Simulation summary

Task: estimate the transition-state theory on HSE06-D3(BJ)//r²SCAN+rVV10 result for the reaction [C2H3O2]* + RuCpEt(CO)2 → [C2H3O2]Ru(C5H5)Et(CO)* + CO (RuCpEt(CO)2 = dicarbonyl(cyclopentadienyl)(ethyl)ruthenium) at a full inhibitor layer of acetic acid (bound by AcOH + OH* → C2H3O2* + H2O; 3.4 per nm²), less one molecule per cell, on OH-terminated amorphous SiO2 (4.1 OH nm⁻²) (1.45 nm² cell, gas at 10 Pa) (remark: not checked against measurements; an unconfirmed saddle; one patch of a glass that a learned potential made; the slab has a lower form; with estimated vibrations).
Answer: log10 of the net rate per site in s⁻¹, ignoring competing reactions (150 °C) -24.7, log10 of the net rate per site in s⁻¹, ignoring competing reactions (250 °C) -20.2 and log10 of the net rate per site in s⁻¹, ignoring competing reactions (350 °C) -17.1

Task: estimate the transition-state theory on optB88-vdW//r²SCAN+rVV10 result for the reaction O-H* + HfCl4 → O-HfCl3* + HCl at a full inhibitor layer of pinacolborane (bound by HBpin + H* → BC6H12O2* + H2; 3.3 per nm²), less one molecule per cell, on OH-terminated amorphous HfO2 (6.7 OH nm⁻²) (1.19 nm² cell, gas at 10 Pa) (remark: not checked against measurements; from a constrained structure, not a true saddle; one patch of a glass that a learned potential made; the rate leaves out the wait in a deeper state, so may be far too fast; the top may be a constrained point on the way into the layer; with estimated vibrations).
Answer: log10 of the net rate per site in s⁻¹, ignoring competing reactions (150 °C) 4.2, log10 of the net rate per site in s⁻¹, ignoring competing reactions (250 °C) 4.1 and log10 of the net rate per site in s⁻¹, ignoring competing reactions (350 °C) 3.9

Task: estimate the transition-state theory on optB88-vdW//r²SCAN+rVV10 result for the reaction HfCl4 → HfCl3* + Cl* at a full inhibitor layer of aniline (bound by aniline → C6H6N* + H*; 3.6 per nm²), less one molecule per cell, on CoSi2(111) (bare, Si-Co-Si termination) (1.10 nm² cell, gas at 10 Pa) (remark: not checked against measurements; an unconfirmed saddle; the product can fall back, so it assumes a further step that takes 1 s; with estimated vibrations).
Answer: log10 of the net rate per site in s⁻¹, ignoring competing reactions (150 °C) 0.1, log10 of the net rate per site in s⁻¹, ignoring competing reactions (250 °C) -2.2 and log10 of the net rate per site in s⁻¹, ignoring competing reactions (350 °C) -3.9

Task: estimate the transition-state theory on r²SCAN+rVV10 result for the reaction Ru(EtCp)2 → C14H17Ru* + H* (by C-H scission, and then H2O leaves to the gas; Ru(EtCp)2 = bis(ethylcyclopentadienyl)ruthenium) at a full inhibitor layer of 3-hexyne (bound by hexyne + H* → C6H11*; 2.8 per nm²), less one molecule per cell, on Cu2O(100) with bridging OH at an areal density of 5.6/nm², standing in for copper's native oxide (1.43 nm² cell, gas at 10 Pa) (remark: not checked against measurements; with estimated vibrations).
Answer: log10 of the net rate per site in s⁻¹, ignoring competing reactions (150 °C) -6.9, log10 of the net rate per site in s⁻¹, ignoring competing reactions (250 °C) -5.8 and log10 of the net rate per site in s⁻¹, ignoring competing reactions (350 °C) -5.0

Q: What does transition-state theory on r²SCAN+rVV10 give for the reaction C2H5O* + H2O → EtOH + OH* at a full inhibitor layer of ethanol (bound by EtOH → C2H5O* + ½ H2; 4.2 per nm²) on clean (111) facet of Pt (1.67 nm² cell, gas at 10 Pa) (remark: this method missed its lab check on layers' densities and losses; other bonds change too; the loss may only thin the layer)?
A: The log10 of the net rate per site in s⁻¹, ignoring competing reactions (150 °C) is -5.5, the log10 of the net rate per site in s⁻¹, ignoring competing reactions (250 °C) is -4.2, the log10 of the net rate per site in s⁻¹, ignoring competing reactions (350 °C) is -3.2 and the log10 of the net rate per site in s⁻¹, ignoring competing reactions (450 °C) is -2.6.

Q: What does transition-state theory on HSE06-D3(BJ)//r²SCAN+rVV10 give for the reaction Mo(MeCp)(CO)2(NO) → Mo(CO)2(NO)* + MeCp* (Mo(MeCp)(CO)2(NO) = dicarbonyl(methylcyclopentadienyl)(nitrosyl)molybdenum) on OH-terminated amorphous Ta2O5 (4.7 OH nm⁻²) (1.27 nm² cell, gas at 10 Pa) (remark: r2SCAN+rVV10 missed its lab check on sticking probabilities; one patch of a glass that a learned potential made; the product can fall back, so it assumes a further step that takes 1 s; the saddle may be that of another motion; the slab has a lower form; with estimated vibrations)?
A: The log10 of the net rate per site in s⁻¹, ignoring competing reactions (150 °C) is -10.9, the log10 of the net rate per site in s⁻¹, ignoring competing reactions (250 °C) is -9.9, the log10 of the net rate per site in s⁻¹, ignoring competing reactions (350 °C) is -10.6 and the log10 of the net rate per site in s⁻¹, ignoring competing reactions (450 °C) is -11.2.

Task: estimate the transition-state theory on optB88-vdW//r²SCAN+rVV10 result for the reaction PH2(tBu) → PH2* + tBu* (PH2(tBu) = (tert-butyl)phosphine) on bare Ge(100), with buckled dimers (p(2×2)) (1.28 nm² cell, gas at 10 Pa) (remark: r2SCAN+rVV10 missed its lab check on sticking probabilities; a higher saddle may lie on the way; a lower path may exist; a structure isn't fully relaxed; an approximate top, which may be no true saddle; the product may have a lower form; with estimated vibrations).
Answer: log10 of the net rate per site in s⁻¹, ignoring competing reactions (150 °C) -9.1, log10 of the net rate per site in s⁻¹, ignoring competing reactions (250 °C) -5.9, log10 of the net rate per site in s⁻¹, ignoring competing reactions (350 °C) -4.9 and log10 of the net rate per site in s⁻¹, ignoring competing reactions (450 °C) -4.3

Task: estimate the transition-state theory on ωB97M-V//r²SCAN+rVV10 result for the reaction Si-H* + B2H6 → Si-B2H5* + H2 on 2×1 reconstruction of the Si0.5Ge0.5 (100) surface terminated with one hydrogen per dimerized atom (1.22 nm² cell, gas at 10 Pa) (remark: r2SCAN+rVV10 missed its lab check on sticking probabilities; an approximate top, which may be no true saddle; one random arrangement of the alloy; with estimated vibrations).
Answer: log10 of the net rate per site in s⁻¹, ignoring competing reactions (150 °C) -17.9, log10 of the net rate per site in s⁻¹, ignoring competing reactions (250 °C) -14.1, log10 of the net rate per site in s⁻¹, ignoring competing reactions (350 °C) -11.4 and log10 of the net rate per site in s⁻¹, ignoring competing reactions (450 °C) -9.5

Task: estimate the transition-state theory on optB88-vdW//r²SCAN+rVV10 result for the reaction C2H3O* → CH3* + CO* at a full inhibitor layer of acetic acid (bound by AcOH → C2H3O* + O* + ½ H2; 3.9 per nm²) on clean (110) facet of Mo (1.54 nm² cell) (remark: r2SCAN+rVV10 missed its lab check on layers' densities and losses; faster ways of decomposing weren't searched; the product can fall back, so it assumes a further step that takes 1 s; the products may lie far above their lowest places; with estimated vibrations).
Answer: log10 of the net rate per site in s⁻¹, ignoring competing reactions (150 °C) -11.1

Q: What does transition-state theory on optB88-vdW//r²SCAN+rVV10 give for the reaction Mo(MeCp)(CO)2(NO) → O* + C8H7MoNO2* (Mo(MeCp)(CO)2(NO) = dicarbonyl(methylcyclopentadienyl)(nitrosyl)molybdenum) at a full inhibitor layer of aniline (bound by aniline → C6H6N* + ½ H2; 4.5 per nm²), less one molecule per cell, on bare TiN(100) (1.78 nm² cell, gas at 10 Pa) (remark: not checked against measurements; from a constrained structure, not a true saddle; its electronic state is in doubt; other bonds change too; the top may be a constrained point on the way into the layer; with estimated vibrations)?
A: The log10 of the net rate per site in s⁻¹, ignoring competing reactions (150 °C) is 1.2, the log10 of the net rate per site in s⁻¹, ignoring competing reactions (250 °C) is 0.5 and the log10 of the net rate per site in s⁻¹, ignoring competing reactions (350 °C) is 0.2.

Q: What does transition-state theory on optB88-vdW//r²SCAN+rVV10 give for the reaction O-H* + MoCl5 → O-MoCl4* + HCl at a full inhibitor layer of acetic acid (bound by AcOH + OH* → C2H3O2* + H2O; 3.4 per nm²), less one molecule per cell, on amorphous WO3 slab with a surface OH density of 4.1 per nm², modeling the native oxide on tungsten (1.46 nm² cell, gas at 10 Pa) (remark: not checked against measurements; a product has no bond to the surface, and might desorb; an unconfirmed saddle; may be too low, as electrons probably enter the slab's coarsely sampled conduction band; one patch of a glass that a learned potential made; with estimated vibrations)?
A: The log10 of the net rate per site in s⁻¹, ignoring competing reactions (250 °C) is -2.8, the log10 of the net rate per site in s⁻¹, ignoring competing reactions (400 °C) is -2.3 and the log10 of the net rate per site in s⁻¹, ignoring competing reactions (550 °C) is -1.9.

Task: estimate the transition-state theory on optB88-vdW//r²SCAN+rVV10 result for the reaction O-H* + SiHCl3 → O-SiHCl2* + HCl on OH-terminated amorphous Al2O3 (7.2 OH nm⁻²) (1.11 nm² cell, gas at 10 Pa) (remark: r2SCAN+rVV10 missed its lab check on sticking probabilities; a lower path may exist; an adduct forms first, over the path's highest saddle; includes a surface proton's move; one patch of a glass that a learned potential made; other bonds change too; the slab has a lower form).
Answer: log10 of the net rate per site in s⁻¹, ignoring competing reactions (150 °C) 4.0, log10 of the net rate per site in s⁻¹, ignoring competing reactions (250 °C) 3.4, log10 of the net rate per site in s⁻¹, ignoring competing reactions (350 °C) 2.9 and log10 of the net rate per site in s⁻¹, ignoring competing reactions (450 °C) 2.5

Q: What does transition-state theory on rev-vdW-DF2//r²SCAN+rVV10 give for the reaction [CHO2]* + Ru(tmm)(CO)3 → [CHO2]Ru(tmm)(CO)2* + CO (Ru(tmm)(CO)3 = tricarbonyl(trimethylenemethane)ruthenium) at a full inhibitor layer of HCOOH (bound by HCOOH → CHO2* + ½ H2; 6.7 per nm²), less one molecule per cell, on bare Cu(111) (1.48 nm² cell, gas at 10 Pa) (remark: not checked against measurements; with estimated vibrations)?
A: The log10 of the net rate per site in s⁻¹, ignoring competing reactions (150 °C) is -13.7, the log10 of the net rate per site in s⁻¹, ignoring competing reactions (250 °C) is -11.3 and the log10 of the net rate per site in s⁻¹, ignoring competing reactions (350 °C) is -9.6.

Q: What does transition-state theory on rev-vdW-DF2//r²SCAN+rVV10 give for the reaction HfCl4 → HfCl3* + Cl* at a full inhibitor layer of (dimethylamino)trimethylsilane (bound by SiMe3(NMe2) → SiC5H14N* + ½ H2; 2.2 per nm²), less one molecule per cell, on clean (10-10) facet of Ru (0.92 nm² cell, gas at 10 Pa) (remark: not checked against measurements; its electronic state is in doubt; r2SCAN+rVV10's magnetism here may be an artefact; the product can fall back, so it assumes a further step that takes 1 s; with estimated vibrations)?
A: The log10 of the net rate per site in s⁻¹, ignoring competing reactions (150 °C) is 0.7, the log10 of the net rate per site in s⁻¹, ignoring competing reactions (250 °C) is 0.7 and the log10 of the net rate per site in s⁻¹, ignoring competing reactions (350 °C) is 0.7.

Q: What does transition-state theory on ωB97M-V//r²SCAN+rVV10 give for the reaction Ru(chd)(CO)2* + H2 → Ru(chd)(CO)2(H2) (which leaves the surface) on hydroxylated monoclinic ZrO2(-111), with 4.5 bridging OH per nm², carrying the product of Ru(chd)(CO)3 → Ru(chd)(CO)2* + CO (1.33 nm² cell, gas at 10 Pa) (remark: not checked against measurements)?
A: The log10 of the net rate per site in s⁻¹, ignoring competing reactions (150 °C) is -4.6, the log10 of the net rate per site in s⁻¹, ignoring competing reactions (250 °C) is -2.9, the log10 of the net rate per site in s⁻¹, ignoring competing reactions (350 °C) is -1.8 and the log10 of the net rate per site in s⁻¹, ignoring competing reactions (450 °C) is -0.9.

Q: What does transition-state theory on rev-vdW-DF2//r²SCAN+rVV10 give for the reaction Hf(NMe2)4 → Hf(NMe2)3* + NMe2* (Hf(NMe2)4 = tetrakis(dimethylamido)hafnium) at a full inhibitor layer of octylphosphonic acid (bound by OctPO3H2 → PC8H18O3* + ½ H2; 5.4 per nm²), less one molecule per cell, on bare W(110) (1.48 nm² cell, gas at 10 Pa) (remark: not checked against measurements; a surface atom is drawn up, over an unknown barrier; from a constrained structure, not a true saddle; the final products' energy is unknown; the inhibitors move aside, over an unknown barrier; the reference layer relaxed to a lower form; with estimated vibrations)?
A: The log10 of the net rate per site in s⁻¹, ignoring competing reactions (150 °C) is -125.1, the log10 of the net rate per site in s⁻¹, ignoring competing reactions (250 °C) is -102.6 and the log10 of the net rate per site in s⁻¹, ignoring competing reactions (350 °C) is -87.2.